Crystal, Space group, Case, Method, Remark, Result
D019 WIr3, -, "neutral point defect Va_{W}, in the iridium-rich limit, using a cell of 24 atoms", DFT (PBEsol), -, E_form 1.60 eV
CuCd2InSe4, Cm, "(0 1 0)-oriented surface, slab thickness = 6.3 Å", DFT (PBEsol), -, surface energy 0.37 J/m²
Cu5Co2PtNi6, Cm, -, EAM (force field), -, θ_D^el 373.3 K
Ti6MoNi, I4/mmm, -, EAM (force field), doubtful: it relaxed to a cell whose proportions differ from the given one's by over 8%, average volume per atom 16.7 Å3/atom
PdCu3, P6_3/mmc, -, r2SCAN meta-GGA, -, DOS near E_F (about ±0.4 eV) 0.322 states/eV per atom
Co3Si, P6_3/mmc, "point defect Pd_{Si}, 1 in every 6 substituted", AM05, -, DOS near E_F (about ±0.4 eV) 1.309 states/eV per atom; spin polarization near the Fermi level -53.56 %; total spin moment per cell 20.97 Bohr magnetons; maximum spin magnetic moment on a single atom 1.217 Bohr magnetons
MgZn2Te3, P2_1, "point defect Cd_{Zn} (site 1 of 2), 1 in every 8 substituted", DFT (PBEsol), -, calculated maximum gap around the Fermi energy 1.443 eV; calculated energy gap between occupied and unoccupied states 1.443 eV
TiCrAs, P-62m, "point defect Al_{As} (next to 6 Cr and 3 Ti), 1 in every 9 substituted", DFT (PBEsol), -, substitution energy 1.88 eV
La3Fe2N3P2, I4/mmm, "(100) surface, 7.5 Å film", DFT-LDA, doubtful: it includes the strain energy of another functional's geometry, surface energy 1.96 J/m²
NiAu2, -, "(001) slab, thickness ≈ 13 Å, Cu substituted for the outermost Au", HSE06 hybrid DFT, -, magnetic moment per atom 0.34 Bohr magnetons per atom
YMnFeSi2, I-4m2, "(100) surface, 3.8 Å film", r2SCAN meta-GGA, doubtful: it includes the strain energy of another functional's geometry, surface energy 1.88 J/m²
MgSc3In, Cmcm, "(0 0 1)-oriented surface, slab thickness = 9.3 Å", DFT (PBEsol), -, surface energy 1.23 J/m²